Relaxed structures from a DFT study of the aqueous cleavage of the Ta-O bond of TaO(OH)2-OTaO(OH)2 (a cluster model of Ta2O5) by HF2⁻; 4 further explicit waters

They can include metastable forms and fragments. Learned potentials proposed many of the starting structures.

The products' complex (2 F, 13 H, 11 O and 2 Ta atoms, charge -1, singlet), relaxed in B3LYP-D4 in a continuum of water:
28
pbc="F F F"
O -0.62 -1.8 0.089
Ta -1.923 -0.912 -0.764
O -2.753 -2.311 -1.842
O -3.556 -0.715 0.327
O -1.447 0.946 0.353
Ta 2.401 1.007 -0.807
O 1.36 0.52 -2.453
O 3.994 0.152 -1.561
O 0.817 2.122 -0.272
F 3.436 1.59 0.773
F 3.002 2.706 -1.672
O -0.637 -1.996 2.81
O -1.468 0.595 2.998
O -1.259 0.122 -2.239
O 1.754 -0.49 0.199
H -2.827 -3.233 -1.553
H -3.684 0.032 0.929
H 4.591 0.503 -2.237
H 0.697 3.014 -0.63
H -1.123 -0.334 3.04
H 0.274 -2.152 3.099
H -0.597 -1.993 1.821
H -0.801 1.135 3.45
H -0.589 1.408 0.103
H -1.452 0.865 1.35
H -0.279 0.29 -2.362
H 0.909 -1.005 0.154
H 1.779 -0.064 -3.102

An intermediate (2 F, 13 H, 11 O and 2 Ta atoms, charge -1, singlet), relaxed in B3LYP-D4 in a continuum of water:
28
pbc="F F F"
O -2.265 1.813 0.116
Ta -0.56 1.859 -0.4
O 0.129 3.034 1.011
O -0.65 3.173 -1.873
O 0.068 0.174 0.422
Ta 1.11 -1.188 1.201
O 0.58 -2.508 -0.181
O -0.361 -1.865 2.384
O 2.67 -0.374 0.207
F 1.649 -0.149 2.799
F 2.415 -2.558 1.838
O -1.817 -1.833 -1.292
O 1.737 1.767 -1.081
O -0.808 0.429 -2.097
O -2.79 -0.85 1.155
H 1.069 3.272 0.998
H 0.064 3.282 -2.518
H 3.59 -0.614 0.385
H -1.229 -0.461 -1.84
H 0.822 -3.443 -0.115
H -2.291 -1.544 -0.476
H -0.382 -1.629 3.322
H 2.199 0.983 -0.663
H 1.915 1.716 -2.032
H -0.97 -2.202 -0.939
H -1.3 0.776 -2.857
H -2.616 0.082 0.899
H -1.979 -1.141 1.627

An intermediate (2 F, 13 H, 11 O and 2 Ta atoms, charge -1, singlet), relaxed in B3LYP-D4 in a continuum of water:
28
pbc="F F F"
O 2.185 2.282 -1.944
Ta 0.931 1.998 -0.729
O -0.515 3.069 -1.506
O -0.087 0.344 -1.706
O 1.861 0.375 0.247
Ta 1.365 -1.604 1.021
O 0.696 -2.003 -0.847
O -0.267 -0.999 1.545
O 1.22 -3.425 1.717
F 3.199 -2.008 0.214
F 2.393 -0.981 2.591
O -2.709 0.311 -1.466
O -2.74 -1.459 0.581
O 1.581 3.27 0.617
O -0.667 1.504 0.946
H -1.432 3.012 -1.202
H -1.093 0.353 -1.673
H -3.363 -1.241 1.29
H 1.962 -4.045 1.658
H 1.351 -2.375 -1.457
H -3.17 -0.084 -2.221
H -0.585 0.545 1.243
H -1.838 -1.321 0.978
H 0.197 -0.588 -1.446
H -2.804 -0.345 -0.725
H 1.094 3.345 1.451
H 2.824 0.453 0.152
H -1.591 1.615 0.674

An intermediate (2 F, 13 H, 11 O and 2 Ta atoms, charge -1, singlet), relaxed in B3LYP-D4 in a continuum of water:
28
pbc="F F F"
O -2.485 -0.167 -0.666
Ta -0.839 -1.313 -0.893
O -1.898 -2.779 -1.642
O -0.474 -0.502 -2.624
O 0.326 0.378 -0.186
Ta 0.367 2.451 -0.514
O 0.502 4.304 -1.104
O 0.309 2.922 1.371
O -1.084 -1.711 1.082
F 0.707 1.947 -2.431
F 2.322 2.191 -0.307
O 1.101 -2.843 2.069
O 2.24 -0.417 1.566
O 0.725 -2.466 -0.769
O -1.532 2.299 -0.706
H -2.811 -2.625 -1.929
H -0.026 0.361 -2.727
H 0.196 -2.481 1.861
H 1.032 0.089 0.455
H 0.607 4.594 -2.022
H 1.084 -2.875 0.037
H 1.015 -3.369 2.877
H 1.926 -1.295 1.893
H 1.089 3.092 1.92
H -3.086 -0.299 0.081
H 2.236 0.162 2.343
H -1.534 -1.07 1.65
H -2.013 1.424 -0.685

An intermediate (2 F, 13 H, 11 O and 2 Ta atoms, charge -1, singlet), relaxed in B3LYP-D4 in a continuum of water:
28
pbc="F F F"
O 2.335 -2.328 0.457
Ta 1.281 -1.151 1.269
O -0.634 -2.048 0.528
O 0.84 -2.24 2.869
O 0.866 0.081 -0.234
Ta 0.795 1.196 -1.753
O 1.629 -0.228 -2.892
O 2.391 2.2 -1.271
O -0.577 2.355 -0.995
F -2.019 1.566 1.044
F 0.652 2.203 -3.457
O -0.179 0.381 2.319
O -2.527 -0.45 -0.374
O 2.695 -0.036 2.051
O -1.061 0.126 -2.492
H -1.383 -1.469 0.191
H 0.099 -2.022 3.452
H 2.728 2.927 -1.815
H -1.149 2.108 -0.22
H 1.733 -1.117 -2.524
H -0.507 0.205 3.213
H -0.919 0.864 1.826
H -3.458 -0.719 -0.378
H -2.443 0.368 0.216
H -1.032 -2.703 1.123
H 2.418 0.735 2.568
H -1.71 -0.1 -1.762
H -0.864 -0.703 -2.955

An intermediate (2 F, 13 H, 11 O and 2 Ta atoms, charge -1, singlet), relaxed in B3LYP-D4 in a continuum of water:
28
pbc="F F F"
O 2.84 1.308 1.358
Ta 1.399 0.041 1.157
O -0.285 -1.36 0.891
O 2.519 -1.534 1.056
O 0.075 1.351 0.598
Ta -1.496 1.801 -0.446
O -0.888 3.653 -0.682
O -2.315 -0.045 -0.148
O -0.518 0.957 -2.007
F 2.431 -2.468 -1.423
F -2.919 2.167 -1.788
O 1.589 -0.155 -0.993
O 0.262 -3.53 -0.532
O 0.971 -0.049 3.042
O -2.66 2.397 1.039
H -0.111 -2.199 0.366
H 2.647 -2.043 0.218
H -3.133 -0.162 0.354
H -0.986 0.639 -2.792
H -1.426 4.397 -0.989
H 0.803 0.188 -1.523
H 1.896 -1.066 -1.322
H 1.1 -3.194 -0.964
H -0.374 -3.649 -1.253
H -1.118 -0.942 0.511
H 0.271 -0.597 3.428
H 2.717 2.269 1.345
H -3.293 1.828 1.499

The products' complex (2 F, 13 H, 11 O and 2 Ta atoms, charge -1, singlet), relaxed in B3LYP-D4 in a continuum of water:
28
pbc="F F F"
O 0.027 -1.885 -0.404
Ta -1.659 -0.933 -0.992
O -2.12 -2.03 -2.523
O -2.424 -2.174 0.427
O -1.253 0.4 0.776
Ta 2.584 1.442 -0.062
O 1.787 1.429 -1.93
O 3.62 1.616 1.606
O 0.87 1.956 0.839
F 4.338 1.156 -0.936
F 2.787 3.393 -0.415
O -3.358 0.05 -1.012
O -1.449 -1.388 2.829
O -0.569 0.28 -1.958
O 2.09 -0.374 0.118
H -2.731 -2.779 -2.451
H -3.387 -2.111 0.528
H 4.547 1.889 1.657
H 0.654 2.892 0.963
H -1.803 -1.872 2.039
H -3.715 0.543 -0.26
H -0.068 -2.559 0.284
H -0.603 -1.815 3.031
H -0.444 0.996 0.769
H -1.234 -0.097 1.631
H 0.32 0.743 -1.98
H 1.316 -0.984 -0.089
H 1.875 2.216 -2.486

The reactants' complex (2 F, 13 H, 11 O and 2 Ta atoms, charge -1, singlet), relaxed in B3LYP-D4 in a continuum of water:
28
pbc="F F F"
O -1.683 1.273 -0.446
Ta -0.544 1.335 1.26
O -1.994 2.444 2.008
O 0.641 2.721 0.765
O 0.452 -0.084 0.353
Ta 0.951 -1.411 -0.946
O 0.271 -2.892 -0.011
O 2.802 -1.701 -0.428
O 1.672 0.392 -2.04
F 2.431 2.427 -0.925
F -0.966 -2.699 2.096
O -1.016 -0.794 -1.729
O -1.856 -0.404 1.888
O 0.25 1.072 3.039
O 1.064 -2.237 -2.717
H -2.867 2.599 1.624
H -1.38 0.064 -1.288
H 3.512 -1.116 -0.733
H 2.012 1.26 -1.569
H 1.403 2.634 0.082
H -1.161 -0.739 -2.686
H 2.201 0.254 -2.839
H -0.241 -2.854 0.892
H -1.478 -1.358 1.993
H -2.416 -0.233 2.66
H 0.659 -1.968 -3.553
H -0.112 0.462 3.697
H -2.607 1.555 -0.446
